Computed values

Crystal	Space group	System	Functional	Remark	Result	experiment
FeGa₄Ge₃Ni₂₄	#221	-	r²SCAN	-	bulk modulus 208 GPa	-
LaNaO₄V	#129	-	r²SCAN	-	shear modulus 54 GPa; Young's modulus 142 GPa	-
Tl2S	Fd-3m	-	HSE	-	computed band gap 0.75 eV	Tl2S (R-3): band gap = 1.2 eV
As₈Au₂CuLa₄	#3	-	r²SCAN	-	density 7.60 g/cm³; energy above competing phases 30 meV/atom; cohesive energy 4.28 eV/atom; states at Fermi level 0.34 per eV per atom	-
BeMoO₄ (beryllium molybdate)	#82	-	G0W0 from r2SCAN	-	computed excess of the least direct gap over the band gap by G0W0, before the exciton 0.18 eV	-
HfGe	P21/m	-	r²SCAN	-	density 11.49 g/cm³; energy above competing phases 11 meV/atom; cohesive energy 5.80 eV/atom; states at Fermi level 0.20 per eV per atom	-
Ag₂S₄SiZn	#7	-	r²SCAN	-	volume 20.9 Å³ per atom	-
As₂₄KSc₂₇Te₆	#157	-	r2SCAN+rVV10	-	density 4.77 g/cm³; energy above competing phases 25 meV/atom; cohesive energy 5.04 eV/atom; states at Fermi level 0.15 per eV per atom	-
CoGa₅O₉ (0001)	#147	-	r²SCAN	-	adsorption energy of NH3 on a metal or metalloid ion -1.39 eV	-
O₃Ti₆W (101̄1)	#194	-	r²SCAN	-	surface energy 2.27 J/m²	-
TlIn₂(OH)F₈·H₂O (100)	#11	-	r2SCAN+rVV10	from the mean of two faces 0.6 eV apart; a learned potential puts a cut that couldn't be used 0.10 J/m² lower	semilocal ionisation energy 8.99 eV; semilocal electron affinity 6.12 eV	-
OSc₂Se₂	#12	-	r²SCAN	-	shear modulus 37 GPa; Young's modulus 95 GPa	-
NaHoGe2Te4	P21/m	-	r2SCAN+rVV10	-	density 6.06 g/cm³; energy above competing phases 64 meV/atom	-
B₃₆CDy₂Si₉	#8	-	HSE	4f levels left out	computed least direct gap 2.08 eV	-
GeNiSm	#62	no spin	r²SCAN	-	energy of formation -0.78 eV per atom	-
Ca₇F₄₈LiMg₁₆ (101)	#3	-	r²SCAN	-	surface energy 0.54 J/m²	-